Relaxed structures from a DFT study of an Al vacancy near the interface of SiO2 on the polar faces of Al0.25Ga0.75N

They can include metastable forms and reference structures, such as a clean host or a free molecule. Learned potentials proposed many of the starting structures, and made any amorphous part.

A periodic cell (Al19Ga59H6N75O73Si33, charge -2, net moment 1 μB), relaxed in r2SCAN:
265
Lattice="11.4786 0 0 -0.4415 11.4701 0 0.8757 -0.6175 24.9292" pbc="T T T"
N 2.272 8.829 0.425
N 8.475 7.176 0.473
N 9.381 4.149 0.648
N 4.597 11.054 0.559
N 6.219 4.893 0.738
N 3.271 5.711 0.719
N 0.144 6.443 0.685
N 5.404 7.913 0.672
N 1.848 0.404 0.832
N 7.203 1.893 0.834
N 1.024 3.39 0.839
N 10.729 9.561 0.799
N 7.76 10.317 0.799
N 10.351 1.129 0.894
N 4.095 2.698 0.957
Ga 8.016 5.403 1.244
Ga 10.277 7.709 1.23
Ga 4.068 9.287 1.206
Ga 6.767 0.075 1.334
Ga 3.712 0.838 1.297
Ga 11.133 4.695 1.326
Ga 1.897 7.018 1.311
Ga 7.2 8.508 1.295
Al 1.022 10.055 1.27
Al 0.571 1.649 1.44
Ga 8.989 2.388 1.386
Al 4.984 6.163 1.4
Al 9.462 10.847 1.409
Ga 5.887 3.156 1.476
Ga 2.761 3.989 1.474
N 11.141 4.681 3.244
N 8.017 5.443 3.211
N 10.244 7.72 3.177
N 7.136 8.48 3.225
N 4.086 9.217 3.171
N 1.061 9.978 3.159
N 6.745 0.079 3.271
N 3.693 0.833 3.256
N 0.597 1.63 3.292
N 8.945 2.399 3.317
N 4.968 6.205 3.3
N 1.95 7.004 3.277
N 9.411 10.791 3.273
N 5.887 3.191 3.379
N 2.783 4.01 3.401
Al 5.396 7.99 3.835
Ga 10.753 9.49 3.841
Ga 1.915 0.306 3.874
Ga 10.292 1.115 3.904
Ga 7.185 1.862 3.948
Ga 4.102 2.63 3.918
Ga 0.982 3.43 3.919
Ga 9.378 4.206 3.914
Al 6.307 4.958 3.893
Ga 0.139 6.48 3.941
Ga 8.497 7.218 3.882
Al 2.351 8.763 3.916
Ga 7.633 10.267 3.894
Ga 4.54 10.997 3.907
Al 3.207 5.772 4.067
N 5.401 8.039 5.73
N 2.444 8.964 5.72
N 1.884 0.366 5.812
N 10.27 1.1 5.833
N 4.125 2.561 5.842
N 0.938 3.423 5.836
N 9.402 4.159 5.85
N 6.379 4.923 5.771
N 11.425 6.378 5.795
N 8.451 7.252 5.823
N 10.728 9.512 5.779
N 7.594 10.31 5.844
N 7.165 1.826 5.878
N 4.616 11.012 5.861
N 3.35 5.61 5.962
Ga 2.751 3.815 6.349
Ga 3.674 0.782 6.443
Ga 0.559 1.621 6.434
Ga 8.94 2.383 6.436
Al 11.141 4.704 6.417
Ga 5.12 6.242 6.398
Ga 10.284 7.712 6.401
Al 4.094 9.251 6.398
Ga 1.043 9.987 6.386
Ga 9.4 10.768 6.41
Al 6.746 0.087 6.458
Ga 5.873 3.172 6.461
Ga 8.097 5.452 6.49
Ga 7.141 8.512 6.471
Ga 3.138 5.779 8.069
N 2.752 3.886 8.309
N 11.121 4.647 8.312
N 4.15 9.228 8.326
N 9.375 10.776 8.349
N 6.72 0.111 8.356
N 3.628 0.882 8.421
N 0.581 1.592 8.38
N 8.921 2.382 8.359
N 5.814 3.227 8.424
N 5.023 6.251 8.417
N 10.201 7.765 8.358
N 7.081 8.482 8.442
N 0.996 10.089 8.376
N 7.982 5.435 8.452
N 1.903 6.925 8.836
Ga 2.351 8.791 8.844
Al 1.881 0.37 8.941
Ga 10.253 1.106 8.94
Al 4.062 2.702 8.914
Ga 11.495 6.446 8.891
Ga 7.157 1.909 9.005
Ga 0.995 3.413 8.99
Ga 9.363 4.161 9.006
Ga 10.697 9.517 8.984
Ga 7.602 10.278 8.973
Ga 4.529 11.022 8.982
Al 6.245 4.962 9.106
Ga 8.457 7.232 9.078
Al 5.362 7.986 9.116
N 4.041 2.71 10.779
N 11.537 6.49 10.844
Al 1.859 6.944 10.77
N 2.322 8.763 10.835
N 1.885 0.388 10.898
N 10.244 1.125 10.852
N 0.954 3.324 10.944
N 9.389 4.102 10.925
N 7.625 10.298 10.894
N 7.214 1.914 10.953
N 8.477 7.234 11.026
N 10.712 9.56 10.987
N 4.491 11.009 10.986
N 6.272 4.935 11.089
N 5.305 8.067 11.119
Ga 3.692 0.936 11.295
Ga 1.039 10.034 11.312
N 3.152 5.718 11.369
Ga 6.731 0.123 11.51
Al 0.494 1.565 11.498
Al 8.973 2.373 11.54
Ga 11.165 4.702 11.493
Ga 9.367 10.834 11.477
Ga 5.79 3.087 11.581
Ga 2.694 3.852 11.669
Ga 8.129 5.407 11.662
Ga 10.289 7.717 11.714
Ga 7.175 8.538 11.654
Al 3.901 9.312 11.685
Ga 4.986 6.237 11.851
O 11.712 1.028 13.137
O 5.213 2.117 13.091
O 9.275 2.153 13.242
H 2.708 3.618 13.191
H 10.439 7.896 13.229
O 2.971 9.586 13.215
O 6.918 -0.09 13.281
O 11.371 5.079 13.256
O 8.681 5.273 13.395
O 7.537 8.917 13.424
O 5.093 6.158 13.69
O 9.102 11.059 13.671
Si 10.297 1.111 13.915
Si 7.53 10.414 13.996
Si 10.082 5.226 14.187
Si 5.312 2.31 14.69
Si 3.153 9.248 14.797
O 6.436 3.486 14.91
O 3.376 7.677 14.99
Si 4.264 6.337 15.057
O 4.492 10.051 15.149
O 3.808 2.647 15.213
O 3.137 5.168 15.229
O 10.13 6.544 15.183
O 10.188 4.009 15.257
O 10.657 1.466 15.457
O 5.767 1.055 15.598
O 7.065 10.511 15.553
O 1.225 3.232 15.684
Si 2.772 3.716 15.833
O 1.913 9.594 15.815
Si 5.541 10.966 15.935
Si 11.13 2.946 15.99
O 7.852 5.55 16.021
Si 7.223 4.039 16.205
Si 9.036 6.66 16.345
O 5.205 6.46 16.415
O 8.694 8.253 16.585
O 10.937 9.711 16.704
O 8.244 2.941 16.819
Si 1.008 9.435 17.157
O 3.052 3.799 17.407
O 6.083 4.196 17.357
Si 9.498 9.401 17.417
O 5.196 10.665 17.474
O 10.746 3.027 17.579
O 8.591 10.717 17.748
Si 5.712 5.712 17.781
O 9.592 6.198 17.8
O 1.098 7.977 17.922
Si 9.21 2.935 18.131
O 1.502 10.571 18.232
O 7.034 6.265 18.596
Si 3.194 4.632 18.761
O 4.475 5.631 18.808
O 1.901 5.586 18.932
O 9.931 8.905 18.904
Si 5.503 -0.385 19.017
O 9.062 1.575 18.973
Si 8.56 5.772 18.978
Si 8.553 0.054 19.099
O 4.54 0.922 19.145
O 8.739 4.159 19.105
Si 1.449 7.102 19.268
O 6.989 0.074 19.415
Si 1.754 -0.347 19.756
O 3.41 3.462 19.839
O 4.547 9.762 19.829
O 2.139 1.209 19.958
O 2.683 7.861 19.982
Si 3.62 1.885 20.096
Si 10.05 9.83 20.241
O 11.263 10.883 20.181
O 9.018 6.494 20.341
O 11.678 6.871 20.299
O 8.747 10.757 20.379
Si 3.343 9.137 20.729
O 2.228 10.307 20.803
Si 10.303 7.116 21.11
O 10.207 8.71 21.369
O 4.365 1.922 21.518
O 5.753 -0.267 22.097
O 3.668 8.656 22.247
Si 5.25 1.161 22.613
O 10.167 6.457 22.612
O 6.158 8.616 23.144
O 5.331 4.155 23.242
O 1.563 7.302 23.195
O 10.193 1.915 23.331
O 8.771 4.093 23.342
O 11.484 4.26 23.256
O 2.746 4.695 23.327
O 1.535 0.867 23.447
O 6.463 1.925 23.369
O 7.41 6.249 23.375
O 8.18 -0.575 23.519
O 4.685 6.583 23.519
O 8.745 8.329 23.511
Si 2.695 8.373 23.544
Ga 5.996 10.35 23.529
O 2.004 9.862 23.622
O 10.314 10.363 23.569
O 4.108 0.675 23.732
Ga 7.013 3.718 23.733
Ga 1.184 5.569 23.679
Si 8.964 6.747 23.674
Si 10.201 3.455 23.769
Si 6.149 7.216 23.832
Ga 11.27 0.597 23.858
Si 4.191 5.06 23.856
Si 2.699 -0.059 24.011
Si 8.848 9.856 23.963
H 8.036 1.245 24.738
H 1.959 2.773 24.744
H 11.551 9.029 24.708
H 5.022 2.147 24.874

A periodic cell (Al19Ga59H6N75O73Si33, charge +4, net moment 1 μB), relaxed in HSE06:
265
Lattice="11.4786 0 0 -0.4415 11.4701 0 0.8757 -0.6175 24.9292" pbc="T T T"
N 2.311 8.873 0.443
N 8.464 7.186 0.469
N 4.617 11.095 0.589
N 9.356 4.158 0.712
N 3.291 5.728 0.739
N 5.404 7.934 0.705
N 6.215 4.915 0.769
N 10.74 9.601 0.815
N 1.879 0.445 0.873
N 10.356 1.158 0.933
N 7.201 1.922 0.879
N 1.042 3.405 0.858
N 0.153 6.477 0.867
N 7.768 10.326 0.854
N 4.115 2.727 0.981
Ga 10.218 7.784 1.127
Ga 11.118 4.646 1.249
Ga 7.996 5.427 1.238
Ga 1.985 7.09 1.177
Ga 4.11 9.338 1.183
Al 1.041 10.102 1.22
Ga 6.782 0.098 1.327
Ga 3.741 0.871 1.288
Ga 7.193 8.526 1.284
Al 0.581 1.663 1.439
Ga 8.984 2.389 1.401
Al 5.003 6.188 1.398
Al 9.466 10.883 1.41
Ga 5.896 3.19 1.502
Ga 2.781 4.002 1.453
Ga 0.152 6.519 3.221
N 10.222 7.777 3.175
N 4.113 9.255 3.202
N 1.078 10.016 3.16
N 6.773 0.106 3.298
N 3.722 0.878 3.29
N 0.618 1.665 3.318
N 11.154 4.693 3.287
N 8.01 5.47 3.26
N 4.951 6.232 3.341
N 1.973 7.066 3.253
N 7.14 8.494 3.261
N 9.433 10.815 3.303
N 8.961 2.423 3.359
N 5.898 3.226 3.428
N 2.792 4.044 3.42
Ga 1.948 0.349 3.837
Al 2.381 8.824 3.79
Ga 10.778 9.534 3.805
Ga 10.315 1.142 3.893
Ga 7.195 1.884 3.949
Ga 4.12 2.669 3.933
Ga 1.021 3.445 3.921
Ga 9.364 4.227 3.89
Al 6.291 4.992 3.93
Al 3.195 5.804 3.935
Ga 8.488 7.239 3.86
Al 5.404 8.009 3.857
Ga 7.649 10.288 3.884
Ga 4.576 11.044 3.891
N 2.489 9.048 5.7
N 1.954 0.34 5.807
N 6.297 4.989 5.843
N 8.508 7.241 5.842
N 5.401 8.015 5.796
N 10.787 9.532 5.784
N 10.323 1.132 5.851
N 7.177 1.842 5.898
N 4.125 2.65 5.887
N 1.011 3.401 5.872
N 9.416 4.213 5.862
N 7.629 10.307 5.868
N 4.624 11.026 5.879
N 3.117 5.833 6.01
Ga 9.409 10.836 6.441
Al 6.779 0.094 6.484
Ga 3.718 0.825 6.477
Ga 0.627 1.55 6.476
Ga 8.936 2.355 6.454
Ga 5.902 3.186 6.505
Ga 2.772 3.822 6.52
Ga 8.065 5.459 6.538
Ga 7.137 8.532 6.507
Al 4.211 9.294 6.465
Ga 1.038 10.064 6.466
Al 11.083 4.287 6.575
Ga 5.059 6.276 6.598
Ga 10.028 8.031 6.573
N 2.017 6.362 6.652
N 2.022 6.549 7.904
N 11.198 4.616 8.347
N 6.801 0.091 8.382
N 3.702 0.853 8.433
N 0.67 1.556 8.416
N 9.003 2.363 8.368
N 2.841 3.849 8.419
N 10.317 7.771 8.399
N 4.225 9.209 8.371
N 1.082 10.088 8.421
N 9.476 10.741 8.372
N 5.897 3.211 8.456
N 8.072 5.428 8.478
N 7.165 8.468 8.467
N 5.133 6.231 8.55
Ga 0.108 6.416 8.876
Ga 10.327 1.077 9
Al 4.171 2.621 8.978
Ga 2.489 9.013 9.03
Ga 7.698 10.272 9.031
Al 1.991 0.39 9.097
Ga 7.237 1.89 9.052
Ga 1.073 3.334 9.105
Ga 9.403 4.125 9.061
Ga 3.418 5.564 9.083
Ga 8.513 7.212 9.148
Ga 4.623 11.067 9.066
Al 6.376 4.913 9.184
Al 5.471 7.993 9.216
Ga 10.808 9.561 9.155
N 4.124 2.708 10.796
N 0.226 6.463 10.759
N 10.331 1.088 10.883
N 9.466 4.079 10.941
N 2.391 8.643 10.853
N 7.742 10.27 10.932
N 2.042 0.371 11.023
N 7.288 1.894 10.988
N 1.021 3.275 11.017
N 3.234 5.702 11
N 4.562 11 11.027
N 6.357 4.908 11.12
N 8.585 7.226 11.059
N 10.871 9.575 11.11
Al 1.907 6.915 11.249
N 5.38 8.063 11.168
Ga 6.839 0.087 11.546
Ga 11.225 4.647 11.531
Ga 3.863 0.996 11.594
Al 0.572 1.495 11.595
Al 9.059 2.339 11.581
Ga 5.857 3.057 11.625
Ga 9.46 10.824 11.639
Ga 2.786 3.857 11.683
Ga 8.196 5.386 11.7
Ga 10.383 7.72 11.74
Ga 7.263 8.531 11.719
Al 3.99 9.319 11.707
Ga 1.21 10.059 11.692
Ga 5.024 6.196 11.838
O 5.072 1.927 13.03
O 2.647 9.726 13.083
O 11.727 0.823 13.169
O 9.376 2.088 13.249
H 2.849 3.815 13.2
O 11.439 5.245 13.209
H 10.708 7.801 13.239
O 6.956 -0.122 13.298
O 8.769 5.232 13.373
O 7.569 8.877 13.471
O 4.992 6 13.632
O 9.092 11.001 13.73
Si 10.333 1.032 13.99
Si 7.501 10.362 14.078
Si 10.154 5.25 14.197
O 3.283 7.68 14.526
Si 5.22 2.255 14.66
O 6.404 3.387 14.725
Si 2.992 9.251 14.694
O 4.368 10.047 14.869
Si 4.131 6.342 14.962
O 3.75 2.718 15.12
O 10.26 3.972 15.153
O 2.988 5.216 15.217
O 10.129 6.552 15.171
O 10.676 1.428 15.5
O 5.624 0.991 15.551
O 6.889 10.425 15.573
O 1.196 3.188 15.683
Si 2.711 3.736 15.83
O 7.77 5.593 15.831
O 1.882 9.502 15.816
Si 5.345 10.89 15.862
Si 11.11 2.931 16.018
Si 7.135 4.085 16.024
O 5.017 6.598 16.319
Si 8.955 6.664 16.272
O 8.65 8.259 16.493
O 10.925 9.638 16.628
O 8.161 3.036 16.69
O 5.918 4.288 17.073
Si 0.958 9.373 17.172
Si 9.479 9.38 17.338
O 4.821 10.551 17.335
O 3.006 3.783 17.386
O 10.625 3.062 17.559
Si 5.58 5.766 17.642
O 8.624 10.733 17.597
O 9.459 6.161 17.722
O 1.071 7.917 17.909
Si 9.064 2.966 18.049
O 1.426 10.521 18.233
O 6.917 6.272 18.451
Si 3.134 4.606 18.748
O 4.393 5.628 18.714
O 8.856 1.581 18.824
O 9.882 8.905 18.836
Si 5.358 -0.467 18.891
Si 8.467 0.029 18.918
Si 8.417 5.765 18.898
O 8.567 4.155 19.044
O 1.823 5.526 18.97
O 6.895 -0.106 19.108
O 4.496 0.889 19.128
Si 1.374 7.047 19.267
Si 1.674 -0.38 19.753
O 3.384 3.429 19.81
O 4.442 9.725 19.79
O 2.101 1.164 19.965
O 2.598 7.79 20.016
Si 3.577 1.852 20.068
Si 9.941 9.843 20.165
O 8.649 10.789 20.238
O 11.183 10.864 20.187
O 8.891 6.483 20.264
O 11.574 6.884 20.276
Si 3.251 9.098 20.687
O 2.127 10.249 20.807
Si 10.166 7.131 21.016
O 10.011 8.718 21.31
O 4.314 1.912 21.51
O 5.786 -0.216 22.082
O 3.613 8.654 22.23
O 10.081 6.466 22.544
Si 5.238 1.194 22.585
O 5.334 4.202 23.233
O 6.106 8.66 23.218
O 1.52 7.346 23.348
O 10.184 1.942 23.397
O 6.427 1.961 23.397
O 8.765 4.149 23.423
O 11.475 4.308 23.416
O 2.732 4.713 23.412
O 7.364 6.263 23.393
O 1.54 0.913 23.541
Si 2.697 8.411 23.538
Ga 6.024 10.411 23.494
O 8.205 -0.54 23.603
O 4.65 6.624 23.57
Si 8.925 6.745 23.635
O 8.701 8.334 23.58
Ga 7.001 3.73 23.704
Ga 1.188 5.604 23.655
O 2.007 9.887 23.713
O 10.335 10.352 23.664
Ga 11.267 0.606 23.849
O 4.137 0.679 23.755
Si 10.175 3.476 23.817
Si 6.128 7.244 23.844
Si 4.202 5.085 23.85
Si 2.723 -0.021 24.034
Si 8.854 9.859 24
H 11.548 9.117 24.727
H 8.034 1.28 24.783
H 1.979 2.753 24.763
H 5.078 2.156 24.895

A periodic cell (Al19Ga59H6N75O73Si33, charge +4, net moment 1 μB), relaxed in HSE06:
265
Lattice="11.4786 0 0 -0.4415 11.4701 0 0.8757 -0.6175 24.9292" pbc="T T T"
N 2.311 8.874 0.442
N 8.464 7.187 0.469
N 4.617 11.095 0.588
N 9.355 4.158 0.711
N 3.291 5.729 0.739
N 5.404 7.934 0.705
N 6.214 4.916 0.769
N 10.74 9.602 0.814
N 1.879 0.446 0.873
N 10.356 1.159 0.933
N 7.201 1.922 0.879
N 1.041 3.405 0.858
N 0.153 6.478 0.867
N 7.768 10.327 0.854
N 4.114 2.727 0.981
Ga 10.218 7.785 1.126
Ga 11.118 4.646 1.249
Ga 7.996 5.428 1.237
Ga 1.985 7.09 1.176
Ga 4.11 9.338 1.182
Al 1.041 10.103 1.22
Ga 6.782 0.099 1.327
Ga 3.741 0.872 1.288
Ga 7.193 8.527 1.284
Al 0.58 1.663 1.439
Ga 8.984 2.39 1.401
Al 5.003 6.189 1.397
Al 9.466 10.884 1.41
Ga 5.896 3.191 1.502
Ga 2.781 4.003 1.453
Ga 0.151 6.519 3.22
N 10.221 7.778 3.175
N 4.113 9.255 3.202
N 1.078 10.016 3.159
N 6.773 0.106 3.298
N 3.722 0.879 3.29
N 0.618 1.666 3.318
N 11.153 4.693 3.286
N 8.01 5.471 3.26
N 4.951 6.233 3.341
N 1.973 7.067 3.253
N 7.139 8.494 3.261
N 9.433 10.815 3.303
N 8.961 2.423 3.359
N 5.898 3.226 3.428
N 2.792 4.045 3.42
Ga 1.948 0.349 3.836
Al 2.381 8.825 3.79
Ga 10.778 9.534 3.804
Ga 10.315 1.143 3.893
Ga 7.195 1.885 3.949
Ga 4.12 2.669 3.933
Ga 1.021 3.445 3.921
Ga 9.364 4.228 3.89
Al 6.291 4.992 3.93
Al 3.195 5.804 3.935
Ga 8.488 7.239 3.86
Al 5.404 8.009 3.856
Ga 7.649 10.289 3.884
Ga 4.576 11.044 3.891
N 2.49 9.049 5.7
N 1.954 0.341 5.806
N 6.297 4.989 5.843
N 8.508 7.241 5.842
N 5.401 8.016 5.796
N 10.787 9.532 5.784
N 10.323 1.132 5.851
N 7.177 1.843 5.898
N 4.125 2.65 5.887
N 1.011 3.402 5.872
N 9.416 4.213 5.862
N 7.629 10.307 5.868
N 4.624 11.027 5.879
N 3.117 5.834 6.011
Ga 9.409 10.836 6.44
Al 6.779 0.094 6.484
Ga 3.718 0.826 6.477
Ga 0.628 1.55 6.476
Ga 8.936 2.355 6.454
Ga 5.903 3.187 6.505
Ga 2.772 3.823 6.52
Ga 8.065 5.46 6.538
Ga 7.137 8.533 6.507
Al 4.211 9.294 6.465
Ga 1.038 10.065 6.466
Al 11.083 4.288 6.576
Ga 5.058 6.276 6.598
Ga 10.029 8.031 6.573
N 2.017 6.364 6.653
N 2.022 6.55 7.905
N 11.198 4.616 8.347
N 6.801 0.091 8.382
N 3.702 0.853 8.433
N 0.671 1.556 8.416
N 9.004 2.363 8.368
N 2.841 3.85 8.42
N 10.317 7.771 8.399
N 4.225 9.209 8.37
N 1.082 10.089 8.42
N 9.476 10.741 8.372
N 5.897 3.211 8.456
N 8.072 5.428 8.478
N 7.165 8.468 8.467
N 5.134 6.231 8.55
Ga 0.108 6.416 8.876
Ga 10.327 1.077 9
Al 4.171 2.622 8.978
Ga 2.488 9.013 9.03
Ga 7.698 10.272 9.031
Al 1.991 0.39 9.097
Ga 7.237 1.89 9.052
Ga 1.073 3.335 9.105
Ga 9.403 4.125 9.061
Ga 3.418 5.565 9.084
Ga 8.513 7.213 9.148
Ga 4.623 11.067 9.066
Al 6.376 4.914 9.184
Al 5.471 7.993 9.216
Ga 10.808 9.561 9.155
N 4.124 2.708 10.796
N 0.226 6.463 10.76
N 10.331 1.088 10.883
N 9.466 4.079 10.941
N 2.391 8.643 10.853
N 7.742 10.27 10.932
N 2.042 0.371 11.023
N 7.288 1.894 10.989
N 1.021 3.275 11.017
N 3.234 5.702 11.001
N 4.562 11 11.027
N 6.357 4.907 11.12
N 8.585 7.226 11.059
N 10.871 9.575 11.11
Al 1.907 6.915 11.25
N 5.38 8.063 11.168
Ga 6.839 0.087 11.546
Ga 11.225 4.647 11.531
Ga 3.863 0.996 11.594
Al 0.572 1.495 11.595
Al 9.059 2.339 11.581
Ga 5.857 3.057 11.625
Ga 9.46 10.823 11.639
Ga 2.786 3.857 11.683
Ga 8.196 5.385 11.7
Ga 10.383 7.72 11.741
Ga 7.263 8.531 11.719
Al 3.99 9.319 11.707
Ga 1.21 10.059 11.692
Ga 5.024 6.196 11.839
O 5.072 1.926 13.03
O 2.646 9.724 13.082
O 11.727 0.822 13.169
O 9.376 2.087 13.25
H 2.849 3.814 13.2
O 11.439 5.244 13.21
H 10.707 7.801 13.239
O 6.956 -0.124 13.298
O 8.769 5.231 13.373
O 7.569 8.877 13.471
O 4.992 5.999 13.632
O 9.092 11 13.73
Si 10.332 1.031 13.99
Si 7.501 10.361 14.078
Si 10.154 5.249 14.197
O 3.282 7.678 14.526
Si 5.22 2.253 14.66
O 6.403 3.385 14.726
Si 2.991 9.249 14.693
O 4.368 10.045 14.868
Si 4.13 6.34 14.963
O 3.749 2.716 15.119
O 10.259 3.97 15.153
O 2.988 5.213 15.217
O 10.129 6.551 15.172
O 10.675 1.427 15.5
O 5.623 0.989 15.551
O 6.888 10.423 15.573
O 1.195 3.187 15.683
Si 2.71 3.734 15.83
O 7.769 5.591 15.832
O 1.881 9.501 15.815
Si 5.345 10.888 15.862
Si 11.11 2.929 16.019
Si 7.134 4.083 16.025
O 5.016 6.596 16.319
Si 8.954 6.662 16.273
O 8.649 8.257 16.493
O 10.924 9.636 16.628
O 8.16 3.034 16.691
O 5.918 4.286 17.074
Si 0.957 9.372 17.172
Si 9.478 9.378 17.337
O 4.82 10.549 17.334
O 3.006 3.781 17.386
O 10.625 3.06 17.56
Si 5.58 5.765 17.643
O 8.623 10.731 17.597
O 9.458 6.16 17.722
O 1.07 7.915 17.909
Si 9.063 2.964 18.049
O 1.424 10.52 18.232
O 6.916 6.27 18.452
Si 3.133 4.605 18.748
O 4.391 5.627 18.715
O 8.856 1.579 18.824
O 9.881 8.903 18.836
Si 5.357 -0.469 18.89
Si 8.466 0.028 18.918
Si 8.417 5.763 18.899
O 8.567 4.153 19.045
O 1.821 5.524 18.968
O 6.893 -0.107 19.108
O 4.495 0.888 19.127
Si 1.374 7.045 19.266
Si 1.672 -0.381 19.753
O 3.381 3.428 19.81
O 4.441 9.724 19.79
O 2.1 1.162 19.965
O 2.598 7.788 20.015
Si 3.576 1.851 20.067
Si 9.94 9.842 20.164
O 8.647 10.787 20.237
O 11.181 10.863 20.186
O 8.891 6.482 20.265
O 11.574 6.883 20.276
Si 3.249 9.097 20.687
O 2.124 10.246 20.806
Si 10.166 7.13 21.016
O 10.011 8.717 21.31
O 4.314 1.911 21.509
O 5.786 -0.216 22.082
O 3.611 8.654 22.23
O 10.081 6.466 22.544
Si 5.237 1.194 22.584
O 5.333 4.202 23.233
O 6.105 8.661 23.218
O 1.519 7.347 23.349
O 10.184 1.942 23.397
O 6.426 1.961 23.397
O 8.764 4.148 23.423
O 11.474 4.308 23.416
O 2.732 4.714 23.412
O 7.364 6.264 23.393
O 1.54 0.913 23.541
Si 2.696 8.412 23.538
Ga 6.024 10.411 23.494
O 8.205 -0.539 23.603
O 4.65 6.624 23.57
Si 8.925 6.746 23.635
O 8.701 8.335 23.58
Ga 7 3.73 23.704
Ga 1.187 5.605 23.655
O 2.006 9.888 23.714
O 10.335 10.353 23.664
Ga 11.267 0.606 23.848
O 4.137 0.679 23.754
Si 10.174 3.476 23.817
Si 6.128 7.244 23.844
Si 4.201 5.086 23.85
Si 2.723 -0.02 24.034
Si 8.854 9.859 24
H 11.548 9.118 24.726
H 8.034 1.281 24.783
H 1.979 2.753 24.763
H 5.078 2.157 24.894
